DFT results

Q: What does PBEsol give for Si: the Si(001) surface with 2 F and 2 O added, structure ec1e0a?
A: The E − E_initial is -0.36 eV.